Simulation summary

Compound	Case	Method	Remark	Standard deviation over atoms of the initial-state O 1s shift [eV]	Lowest initial-state O 1s binding-energy shift (relative to their mean) [eV]	Highest initial-state O 1s binding-energy shift (relative to their mean) [eV]
amorphous In-Ga oxide (In:Ga = 1:2)	108 O atoms, defect-free, quenched sample 5	DFT (r2SCAN)	not checked against measurements; a learned potential made the glass	0.32	-0.89	0.81